Simulation summary

With rev-vdW-DF2//r²SCAN+rVV10, we obtain for the reaction HfI4 → HfI3* + I* at a full inhibitor layer of pyridine (bound by pyridine → pyridine*; 2.5 per nm²) on bare Ru(0001) (1.57 nm² cell) (remark: not checked against measurements; the inhibitors move aside, over an unknown barrier) a reaction energy (from the separated reactants to the adsorbed products) of -1.45 eV.